orthorhombic B4MoV (No. 47) by DFT-LDA → DOS near E_F (about ±0.4 eV) 0.446 states/eV per atom
cubic NbTa3 (No. 225) by DFT-LDA → DOS near E_F (about ±0.4 eV) 1.284 states/eV per atom
antiperovskite InLa3N, neutral indium vacancy defect (Vac_In), 40-atom cell by r²SCAN → DOS near E_F (about ±0.4 eV) 0.644 states/eV per atom
TiNiSi4 (R-3m) by AM05 → DOS near E_F (about ±0.4 eV) 0.342 states/eV per atom
trigonal AsGa6N5 (No. 156) by vdW-DF-C09 → DOS near E_F (about ±0.4 eV) 0.108 states/eV per atom
hexagonal close-packed ruthenium metal by PW91 → DOS near E_F (about ±0.4 eV) 0.825 states/eV per atom
CIY, lutetium replacing yttrium (Lu_Y) in a sheet, 1 in 8 by GGA-PBE → DOS near E_F (about ±0.4 eV) 0.262 states/eV per atom
cubic LiPd2Sb (No. 225), neutral lithium-on-palladium antisite defect (Li_Pd), 32-atom cell by DFT-LDA → DOS near E_F (about ±0.4 eV) 0.423 states/eV per atom
orthorhombic C5Mo2Ta3 (No. 71) by r²SCAN → DOS near E_F (about ±0.4 eV) 0.434 states/eV per atom
tetragonal AgAu3IrPt (No. 99) by DFT-LDA → DOS near E_F (about ±0.4 eV) 0.699 states/eV per atom, energy of mixing ΔE_mix (reference states: PtAg2Au3 and PtIr2Au3, both in space group P4mm) 70.74 meV per atom
orthorhombic CrHfN3Ti (No. 44), neutral hafnium vacancy defect (Vac_Hf), 30-atom cell by GGA-PBEsol → DOS near E_F (about ±0.4 eV) 0.301 states/eV per atom, spin polarization near the Fermi level -6.44 %, net spin magnetisation per cell 10.76 μ_B, maximum site-projected spin moment 2.501 μ_B
monoclinic SnTe8Ti2Zr (No. 10) by DFT-LDA → DOS near E_F (about ±0.4 eV) 0.518 states/eV per atom
orthorhombic Co2Ge (dicobalt germanide) (No. 62), arsenic replacing germanium (As_Ge), 25% As by GGA-PBE → DOS near E_F (about ±0.4 eV) 0.960 states/eV per atom, spin polarization near the Fermi level -18.05 %, net spin magnetisation per cell 3.361 μ_B, maximum site-projected spin moment 0.591 μ_B
rhombohedral CHfNNb (No. 160), neutral boron interstitial (B_i), 28-atom cell by r²SCAN → DOS near E_F (about ±0.4 eV) 0.305 states/eV per atom
HfTi2NiSi4 (Pm), Mn substituting for Ti (8-fold site), 25% Mn by vdW-DF-cx → DOS near E_F (about ±0.4 eV) 0.573 states/eV per atom, spin polarization near the Fermi level 2.27 %, net spin magnetisation per cell 1.51 μ_B, maximum site-projected spin moment 1.848 μ_B
hexagonal AgPt (No. 187) by GGA-PBE → DOS near E_F (about ±0.4 eV) 0.459 states/eV per atom
orthorhombic CoFeNiPt (No. 47), under -1% of biaxial strain in the (001) plane ({001} on the underlying tetragonal axes) by DFT-LDA → DOS near E_F (about ±0.4 eV) 0.921 states/eV per atom, spin polarization near the Fermi level -40.22 %, maximum site-projected spin moment 2.890 μ_B
Zr2SnPbH6 (Amm2) by GGA-PBE → DOS near E_F (about ±0.4 eV) 0.207 states/eV per atom
Ba2LiOsO6 (Fm-3m), Sb substituting for Os, 1 in 4 by DFT-LDA (remark: doubtful) → DOS near E_F (about ±0.4 eV) 0.187 states/eV per atom
Pd (Fm-3m) by PW91 (remark: doubtful) → DOS near E_F (about ±0.4 eV) 1.572 states/eV per atom
orthorhombic B11Mo18P (No. 38) by LAK → DOS near E_F (about ±0.4 eV) 0.503 states/eV per atom
cubic Cu3Pt (No. 221) by revPBE (remark: doubtful) → DOS near E_F (about ±0.4 eV) 0.407 states/eV per atom
cubic Mo4ScTa (No. 216) by rVV10 → DOS near E_F (about ±0.4 eV) 0.583 states/eV per atom
tetragonal Co3FePt4 (No. 115) by DFT-LDA → DOS near E_F (about ±0.4 eV) 1.200 states/eV per atom, spin polarization near the Fermi level -38.99 %, maximum site-projected spin moment 2.777 μ_B
tetragonal CoHfNiSi2 (No. 119) by GGA-PBE → DOS near E_F (about ±0.4 eV) 0.602 states/eV per atom, spin polarization near the Fermi level 1.31 %, maximum site-projected spin moment 0.444 μ_B
LiFeP (P4/nmm), Cu substituting for Fe, 1 in 8 by r²SCAN → DOS near E_F (about ±0.4 eV) 0.350 states/eV per atom
211 MAX phase vanadium aluminium carbide, gallium replacing aluminum (Ga_Al), 1 in 8 by optB88-vdW → DOS near E_F (about ±0.4 eV) 0.567 states/eV per atom
hollandite-type Ir4KO8 (No. 87) by GGA-PBE (remark: doubtful) → DOS near E_F (about ±0.4 eV) 0.538 states/eV per atom
orthorhombic C3GeSi4 (No. 35), under -3% of biaxial strain in the (110) plane (on the ordered crystal's own axes) by GGA-PBE (remark: doubtful) → DOS near E_F (about ±0.4 eV) 0.137 states/eV per atom
cubic AuMn (No. 221) by r²SCAN → DOS near E_F (about ±0.4 eV) 0.432 states/eV per atom, maximum site-projected spin moment 4.097 μ_B; vs experiment: AuMn (body-centred tetragonal, c/a < 1, P4/mmm): ordered moment 4.2 μB (for Mn)
trigonal Be2NbSi2Y (No. 164), neutral silicon-on-niobium antisite defect (Si_Nb), under +2% of biaxial strain in the (0001) plane (on the ordered crystal's own axes), 24-atom cell by r²SCAN → DOS near E_F (about ±0.4 eV) 0.287 states/eV per atom
orthorhombic NbO8TiW2 (No. 47) by PBE+U → DOS near E_F (about ±0.4 eV) 0.473 states/eV per atom